{"compound": "monoclinic HfO2", "system": "La_Hf–C_O, 4-fold Hf-coordinated O site, mean distance 2.20 Å, total magnetic moment 1 μB for q = -2 and 0 μB for q = -3, metastable configuration for q = -3", "method": "HSE06", "remark": "the pair isn't bound at some charges; such barriers missed their lab check, and real ones can be far lower", "height of the crossing point above the initial-state minimum in the configuration coordinate diagram, electron capture at q = -2 [eV]": 0.20, "non-radiative electron-capture barrier by Marcus theory, starting from charge state -2 [eV]": 0.18}
{"compound": "the reaction HfH(cyclo[CCHCHCHCH])(Cp)* → HfH(Cp)* + cyclo[CCHCHCHCH]* on Hf/N-terminated HfN(100)", "method": "optB88-vdW//rev-vdW-DF2", "remark": "the same calculation in rev-vdW-DF2 missed its lab check; the saddle has no imaginary mode on a rigid slab", "energy barrier for the surface reaction from the adsorbed initial state [eV]": 1.50}
{"compound": "cubic Y2O3", "space_group": "Ia-3", "system": "vanadium at the yttrium position, 6-fold O-coordinated Y site, mean distance 2.28 Å, total magnetic moment 0 μB for q = +2 and 1 μB for q = +1", "method": "HISS", "remark": "such values missed their lab check", "E(q = +2, Req of q = +1) − E(q = +2, Req of q = +2) [eV]": 1.40, "S (q = +2, from the q = +1 geometry)": 36, "effective phonon energy ħΩ in charge state +2, along the +2/+1 configuration coordinate [meV]": 35, "E(q = +1, Req of q = +2) − E(q = +1, Req of q = +1) [eV]": 1.57, "S (q = +1, from the q = +2 geometry)": 50, "effective phonon energy ħΩ in charge state +1, along the +2/+1 configuration coordinate [meV]": 28}
{"compound": "ordered Hf0.5Zr0.5O2", "space_group": "Pc", "system": "N_O–Al_Hf, polar orthorhombic phase, Hf and Zr in alternate (001) planes, charge +1, spin 1/2, on the O site with 2 Hf and 1 Zr at a mean 2.11 Å, about C1 symmetry, nucleus: Zr with 6 O at 2.03 to 2.22 Å and 1 N at 2.36 Å, 2.36 Å from the atom with the most spin", "method": "DD-PBE0 on HSE06 geometries", "e²qQ/h (⁹¹Zr) [MHz]": -30.5, "spin density integrated over the atom's Voronoi cell [electrons]": -0.009}
{"compound": "bare GaN(10-10)", "system": "reaction H2O → OH* + H* (dissociative adsorption), 0.99 nm² cell", "method": "r²SCAN+rVV10", "interatomic distance of the newly created H-N bond in the reaction product [Å]": 1.03, "interatomic distance of the newly created O-Ga bond in the reaction product [Å]": 1.84}
{"compound": "Ti_2 adsorbed on the (2×1) O/W(110) surface with 0.50 ML O in triply coordinated sites", "system": "lowest energy found, reactions with the surface allowed", "method": "r²SCAN+rVV10", "remark": "this method missed its lab check; it reacts with the surface, and a lower structure may well be missing", "Eb = [n E_adatom/slab − E_cluster/slab − (n − 1) E_slab]/n [eV]": 0.78, "E/atom above the bulk metal [eV]": -0.99, "E_bind per atom, free-atom reference (positive = stable) [eV]": 5.86}
{"compound": "second transition state in the aqueous cleavage of the Si-O bond of Si((CH2)3NH2)(OH)2-OSiH3 (a cluster model of a low-k film or a silane's monolayer) by acid hydrolysis with H3O⁺", "system": "3 further explicit waters, etchant at 1 mol/L, associative path; at this point: H transfer", "method": "ωB97M-V/SMD//B3LYP-D4", "Wiberg bond order (WBO) of the silicon–oxygen bond to the leaving group": 0.51, "intrinsic atomic orbital (IAO) charge on the Si center [e]": 1.76, "q_IAO(leaving O) [e]": -1.01}
{"compound": "diamond cubic Si", "space_group": "Fd-3m", "system": "Sb on Si's site next to interstitial Si, net spin 0 μB at charge +3 and 1 μB at charge +2, in a metastable form at charge +2", "method": "HSE06 + one-dimensional multiphonon theory", "remark": "the pair isn't bound at some charges; the carrier changes its orbital on the way; such values missed their lab check badly, and real capture can be far faster", "direct nonradiative multiphonon hole capture cross section at T = 300 K, initial charge state +2 [cm²]": 5.4e-18, "direct nonradiative multiphonon hole capture cross section at T = 150 K, initial charge state +2 [cm²]": 1.2e-18, "direct nonradiative multiphonon hole capture cross section at T = 450 K, initial charge state +2 [cm²]": 9.9e-18, "direct multiphonon rate coefficient for hole capture at T = 300 K into the defect with initial charge q = +2 [cm³/s]": 8.4e-11, "Ea of the hole-capture cross-section σp(T) around 300 K (initial charge state q = +2) [eV]": 0.04}
{"compound": "Ga-site-doped GaP (F-43m) with 7.7×10²⁰ Mg atoms per cm³ (3.12% of that sublattice)", "system": "non-SOC calculation, ordered array of neutral impurities, host at its undoped r2SCAN lattice constants", "method": "HSE06 on r²SCAN geometries", "remark": "not checked against measurements", "no. of itinerant holes per dopant atom": 1, "calculated undoped band-gap energy Eg0 [eV]": 2.262}
{"compound": "a-SiO2 with 4.1 surface OH sites per nm²", "system": "band of the O-H stretch of hydrogen-bonded OH bonded to Si (the higher in wavenumber of 2 such; one mode per cell) at the reacting site before the step O-H* + O-Hf(OH)3* → (O)2Hf(OH)2* + H2O (earlier: HfCl4 binds at O-H and loses Cl as HCl, then H2O replaces the grafted group's Cl with OH, releasing HCl (three times)), in-plane cell area of 1.5 nm²", "method": "PBEsol", "remark": "not checked against measurements; one small patch, and a learned potential made the glass", "IR band intensity per simulation cell (electric field along the surface normal) [km/mol]": 42}
{"compound": "bond scission in SiBrCl2* yielding SiCl2* + Br* on Si-terminated HfSi(210) (axes chosen so that b < c < a)", "method": "RPBE//rev-vdW-DF2", "remark": "not checked against measurements", "ΔE_rxn (species adsorbed separately) [eV]": -0.22}
{"compound": "bixbyite In2O3", "system": "point defect Fe_In, S6-symmetric In site, charge +1, 4 unpaired electrons", "method": "PBEsol", "Fe self-force constant along the softest principal axis [eV/Å²]": 8.0, "middle eigenvalue of the on-site force-constant matrix of Fe [eV/Å²]": 18.1, "on-site force constant of Fe along the stiffest direction [eV/Å²]": 22.0}
{"compound": "beta-SiC", "system": "V_Si–P_Si, 3C polytype, charge -1, spin 1, about Cs symmetry, nucleus: Si with 4 C at 1.82 to 1.92 Å, 1.82 Å from the atom with the most spin, mean of 2 alike", "method": "HSE06", "remark": "the isotropic part lacks core polarization", "isotropic part of the ²⁹Si hyperfine tensor [MHz]": 12.4, "axial component b of the ²⁹Si hyperfine tensor (A∥ = a + 2b) [MHz]": -0.46}
{"compound": "W/o-ZrO2/W stack in short circuit ((001)-oriented Pca2_1 film, (110)-oriented metal)", "system": "8 cation planes thick, bcc W strained to fit the film, abrupt single-domain model, polarization counted from cubic fluorite, with 1/2 H added for each outermost cation at its top interface, polarized toward the top interface", "method": "r²SCAN+rVV10", "remark": "not checked against measurements", "normal component of the zero-field polarization for the geometry of the film's central layers, measured from centrosymmetric cubic fluorite [μC cm⁻²]": 55.3, "D at the film center [μC cm⁻²]": 55.7, "out-of-plane strain at the film center relative to bulk with the same in-plane lattice parameters [%]": -0.2, "mean bulk cation–anion polar displacement along the out-of-plane direction [Å]": 0.29}
{"compound": "H-terminated Ge(110)", "system": "reaction GeH3(g) + H* → GeH4(g) (abstraction by a radical) at a surface Ge atom, A = 1.36 nm² per surface cell", "method": "rev-vdW-DF2//r²SCAN+rVV10", "remark": "not checked against measurements", "energy of reaction between isolated reactants and isolated products [eV]": -0.68, "energy of the adsorbed products relative to the separated reactants, before desorption [eV]": -0.84, "E_des of the gaseous product [eV]": 0.16}
{"compound": "NiSi2", "space_group": "Fm-3m", "system": "CaF2-type, under uniaxial tensile stress along [110]", "method": "r²SCAN", "E (small strain) [GPa]": 174}